According to GGA-PBEsol, the (001) surface of Ba2LaO3 (Immm) (11.5 Å film) has a γ_surf of 0.49 J m-2.
According to SOGGA, the (100) BaSr8Ca4 surface (I4/m, No. 87) (14.8 Å thick film) (remark: doubtful: it includes the strain energy of another functional's geometry) has a γ_surf of 0.48 J m-2.
At the GGA-PBEsol level, the (001) Pt8Ge surface (I4/mmm, No. 139) (7.9 Å thick film) shows a DOS within ~0.2 eV of EF of 1.014 states/eV per atom.
At the GGA-PBEsol level, Rb2YScS4 (P-3m1, No. 164) shows a calculated bandgap of 1.90 eV.
According to N12, the (010) VMo3 surface (Immm, No. 71) (10.9 Å thick film) has a work function of 4.26 eV.
According to OFR2, a lanthanum-for-barium substitution (La(Ba)) (next to 4 Al and 8 Ga) in ordered BaGa1.5Al0.5 (Fmmm, No. 69) (1 of 8 replaced) has a DOS within ~0.4 eV of EF of 0.617 states/eV per atom.
According to r²SCAN, LaLuO3 (R-3) has an a-axis length of 5.898 Å and a lattice constant c of 15.46 Å.
According to HSE, an iodine-for-sulfur substitution (I(S)) (2-fold site) in ordered In0.5Al0.5S (C2/m, No. 12) (1 of 16 replaced) (remark: doubtful) has a substitution energy of 0.98 eV.
According to GGA-PBEsol, a tellurium-for-phosphorus substitution (Te(P)) (4-fold site) in RbZn4P3 (R-3m, No. 166) (1 of 12 replaced) has a substitution energy of 0.13 eV.
According to r²SCAN, a tin-for-gallium substitution (Sn(Ga)) in Heusler Co2MnGa (Fm-3m, No. 225) (1 of 8 replaced) has a DOS within ~0.4 eV of EF of 0.764 states/eV per atom, a spin polarisation in the vicinity of the Fermi level of 5.51 %, a cell spin magnetic moment of 36.14 Bohr magnetons and a maximum site-projected spin moment of 3.118 Bohr magnetons.
According to GGA-PBEsol, a germanium-for-nitrogen substitution (Ge(N)) in Zr2N2Se (P6_3/mmc, No. 194) (1 of 16 replaced) has a calculated largest Eg near the Fermi energy of 0.348 eV and a calculated highest occupied to lowest unoccupied eigenvalue gap of 0.000 eV.
At the HSE level, the (100) KMnTe2 surface (I-4m2, No. 119) (10.7 Å thick film) shows a magnetization M of 1.00 μB/atom.
According to MACE-MPA-0 (machine-learned potential), a neutral Nb vacancy (site 2 of 3) in Ti4Nb3 (P21/m) (28-atom cell, Nb-rich) has an E_f of 1.74 eV.
At the r²SCAN level, the (101) surface of Sr5CaZn4 (P4/mmm) (11.3 Å film) shows a work function of 3.01 eV.
At the HSE level, a gold-for-silver substitution (Au(Ag)) (site 2 of 5) in SrLaAg10 (Pmmm, No. 47) (1 of 20 replaced) shows a substitution energy of -0.42 eV.
According to GGA-PBEsol, Rb2Ag2HfTe4 (C222, No. 21) has a ΔHf of -0.72 eV per atom.
According to LDA, a hafnium-for-zirconium substitution (Hf(Zr)) in ZrPtGa (P-62c, No. 190) (1 of 12 replaced) has a DOS within ~0.4 eV of EF of 0.410 states/eV per atom.
According to optB88-vdW, YAuBi2 (P4/mmm, No. 123) has a DOS within ~0.4 eV of EF of 0.471 states/eV per atom.
At the HSE level, the (110) surface of Ca3Pd2Ag (P4/mmm) (7.5 Å film) (remark: doubtful: it includes the strain energy of another functional's geometry) shows a γ_surf of 0.67 J m-2.
At the r²SCAN level, NaInP (P-1) shows a bulk elastic modulus of 35 GPa.
According to SG4, the (110) Ce2Ru2Al surface (Cmce, No. 64) (10.1 Å thick film) (remark: doubtful: it includes the strain energy of another functional's geometry) has a γ_surf of 1.50 J m-2.
At the TM level, the (11-20) HfZr2NbN4 surface (R3m, No. 160) (6.4 Å thick film) shows a calculated bandgap of 0.00 eV.
According to GGA-PBEsol, the (110) surface of AlY (Pm-3m) (7.6 Å film) has a DOS within ~0.2 eV of EF of 1.099 states/eV per atom.
At the r²SCAN level, the (100) MnCoSn4 surface (I422, No. 97) (9.6 Å thick film) shows a DOS within ~0.2 eV of EF of 0.606 states/eV per atom, a spin polarisation in the vicinity of the Fermi level of -23.99 % and a maximum site-projected spin moment of 4.039 Bohr magnetons.